RPBE predicts that the AgZn2Al(10-14) surface (space group #166) (remark: relaxed again to a volume 8% larger than its try's) has an adsorption energy of atomic carbon at the GGA-RPBE level of 2.87 eV.
RPBE predicts that the CaNiGe3(100) surface (space group #107) has an adsorption energy of atomic carbon at the GGA-RPBE level of 3.338 eV, a CH3 adsorption energy (RPBE) of 0.91 eV and an E_ads(C) − E_ads(CH3) (RPBE) of 2.43 eV.